DFT results

With r2SCAN-D4/SMD//B3LYP-D4 with no outer waters, we obtain for the aqueous conversion of [RuF4(OH)(H2O)]⁻ (octahedral, triplet) to [RuF4(OH)(H2O)]⁻ (octahedral, singlet) (remark: not checked against measurements) a standard-state Gibbs free energy change (25 °C) of 87.3 kJ mol⁻¹.
Calculations on the aqueous conversion of [MoO2Cl2(OH)(H2O)]⁻ (distorted octahedral, singlet) to [MoO2Cl2(OH)]⁻ (square pyramidal, singlet) (equation balanced using liquid H2O) with LC-ωPBE-D3(BJ)/SMD//B3LYP-D4 with no outer waters (remark: not checked against measurements) yield a standard-state Gibbs free energy change (25 °C) of -1.5 kJ mol⁻¹.
Calculations on the aqueous conversion of [FeF3(OH)(H2O)2]⁻ (octahedral, sextet) to [FeF3(OH)]⁻ (tetrahedral, sextet) (equation balanced using liquid H2O) with ωB97M-V/SMD//B3LYP-D4 with 12 explicit outer waters and a learned potential's vibrations (remark: not checked against measurements; unsure by about 10 kJ/mol) yield a standard-state Gibbs free energy change (25 °C) of 34.0 kJ mol⁻¹.
Calculations on the aqueous conversion of [CeCl(H2O)7]²⁺ (dodecahedral, doublet) to [CeCl(H2O)6]²⁺ (capped trigonal prismatic, doublet) (equation balanced using liquid H2O) with r2SCAN-D4/SMD//B3LYP-D4 with no outer waters (remark: not checked against measurements; Ce's f orbital was held fixed, which can move it by several kJ/mol) yield a standard-state Gibbs free energy change (25 °C) of 12.3 kJ mol⁻¹.
Calculations on the aqueous conversion of [Fe(C6H5O7)(H2O)3] (octahedral, sextet, ligand bound by 1 alcohol O and 2 carboxyl O, protonated at carboxyl O) to [Fe(C6H6O7)(OH)(H2O)2] (octahedral, sextet, ligand bound by 1 alcohol OH and 2 carboxyl O, protonated at carboxyl O and coordinated alcohol O) (balanced by liquid water; ligand, in any protonation state: citrate) with PBE0-D3(BJ)/SMD//B3LYP-D4 with no outer waters (remark: not checked against measurements) yield a standard-state Gibbs free energy change (25 °C) of 19.0 kJ mol⁻¹.
Calculations on the aqueous conversion of [Zn(C5H7O2)(OH)(H2O)3] (octahedral, singlet, ligand bound by 2 carbonyl O) to [Zn(C5H7O2)(OH)(H2O)2] (trigonal bipyramidal, singlet, ligand bound by 2 carbonyl O) (balanced by liquid water; ligand, in any protonation state: acetylacetonate) with LC-ωPBE-D3(BJ)/SMD//B3LYP-D4 with no outer waters (remark: not checked against measurements) yield a standard-state Gibbs free energy change (25 °C) of -11.4 kJ mol⁻¹.
Calculations on the aqueous conversion of [Cu(C3H2O4)2(H2O)]³⁻ (T-shaped, singlet, ligand bound by 2 carboxyl O) to [Cu(C3H2O4)2(H2O)]³⁻ (tetrahedral, singlet, ligand bound by 3 carboxyl O) (ligand, in any protonation state: malonate) with ωB97M-V/SMD//B3LYP-D4 with no outer waters (remark: not checked against measurements) yield a standard-state Gibbs free energy change (25 °C) of 2.2 kJ mol⁻¹.
Calculations on the aqueous conversion of [In(NH2OH)(OH)(H2O)4]²⁺ (octahedral, singlet, ligand bound by 1 O on N, protonated at amine N) to [In(NH2OH)(OH)(H2O)5]²⁺ (pentagonal bipyramidal, singlet, ligand bound by 1 O on N, protonated at amine N) (balanced by liquid water; ligand, in any protonation state: hydroxylamine) with ωB97M-V/SMD//B3LYP-D4 with 12 explicit outer waters and a learned potential's vibrations (remark: not checked against measurements; unsure by about 10 kJ/mol) yield a standard-state Gibbs free energy change (25 °C) of 27.0 kJ mol⁻¹.
Calculations on the aqueous conversion of [Ta(HPO4)(OH)3(H2O)2] (distorted octahedral, singlet, ligand bound by 1 phosphoryl O, protonated at phosphoryl O) to [Ta(H2PO4)(OH)4(H2O)] (octahedral, singlet, ligand bound by 1 phosphoryl O, protonated at phosphoryl O ×2) (balanced by liquid water; ligand, in any protonation state: phosphate) with LC-ωPBE-D3(BJ)/SMD//B3LYP-D4 with no outer waters (remark: not checked against measurements) yield a standard-state Gibbs free energy change (25 °C) of -5.3 kJ mol⁻¹.
Calculations on the aqueous conversion of [Al(OH)3(H2O)2] (trigonal bipyramidal, singlet) to [Al(OH)3(H2O)] (tetrahedral, singlet) (equation balanced using liquid H2O) with PBE0-D3(BJ)/SMD//B3LYP-D4 with no outer waters (remark: not checked against measurements) yield a standard-state Gibbs free energy change (25 °C) of -7.1 kJ mol⁻¹.
With ωB97M-V/SMD//B3LYP-D4 with 12 explicit outer waters and a learned potential's vibrations, we obtain for the aqueous conversion of [SnF(OH)2]⁻ (trigonal pyramidal, singlet) to [SnF(OH)2(H2O)]⁻ (seesaw, singlet) (equation balanced using liquid H2O) (remark: not checked against measurements; unsure by about 10 kJ/mol) a standard-state Gibbs free energy change (25 °C) of 17.0 kJ mol⁻¹.
Calculations on the aqueous conversion of [Cu(OH)2(H2O)3] (square pyramidal, doublet) to [Cu(OH)2(H2O)2] (square planar, doublet) (equation balanced using liquid H2O) with r2SCAN-D4/SMD//B3LYP-D4 with no outer waters (remark: not checked against measurements) yield a standard-state Gibbs free energy change (25 °C) of -0.1 kJ mol⁻¹.
With LC-ωPBE-D3(BJ)/SMD//B3LYP-D4 with no outer waters, we obtain for the conversion of singlet octahedral [GeCl5(H2O)]⁻ to singlet trigonal bipyramidal [GeCl5]⁻ in aqueous solution (equation balanced using liquid H2O) (remark: not checked against measurements) a standard-state Gibbs free energy change (25 °C) of -17.5 kJ mol⁻¹.
Calculations on the aqueous conversion of [Si(C3H3O4)(OH)3] (tetrahedral, singlet, ligand bound by 1 carboxyl O, protonated at carboxyl O) to [Si(C3H2O4)(OH)2] (tetrahedral, singlet, ligand bound by 2 carboxyl O) (balanced by liquid water; ligand, in any protonation state: malonate) with LC-ωPBE-D3(BJ)/SMD//B3LYP-D4 with no outer waters (remark: not checked against measurements) yield a standard-state Gibbs free energy change (25 °C) of 10.7 kJ mol⁻¹.
With PBE0-D3(BJ)/SMD//B3LYP-D4 with no outer waters, we obtain for the aqueous conversion of [VOF3(OH)(H2O)]⁻ (distorted octahedral, singlet) to [VOF3(OH)]⁻ (square pyramidal, singlet) (equation balanced using liquid H2O) (remark: not checked against measurements) a standard-state Gibbs free energy change (25 °C) of -11.8 kJ mol⁻¹.
With ωB97M-V/SMD//B3LYP-D4 with 12 explicit outer waters and a learned potential's vibrations, we obtain for the aqueous conversion of [Al(C2H5O7P2)(H2O)4] (octahedral, singlet, ligand bound by 2 phosphoryl O, protonated at alcohol O and phosphoryl O) to [Al(C2H6O7P2)(OH)(H2O)3] (octahedral, singlet, ligand bound by 2 phosphoryl O, protonated at alcohol O and phosphoryl O ×2) (balanced by liquid water; ligand, in any protonation state: 1-hydroxyethane-1,1-diphosphonate) (remark: not checked against measurements; unsure by about 10 kJ/mol) a standard-state Gibbs free energy change (25 °C) of 35.0 kJ mol⁻¹.